| crystal | space group | method | elastic Debye temperature [K] |
|---|---|---|---|
| LiGaS2 | I-42d | rev-vdW-DF2 | 332.7 |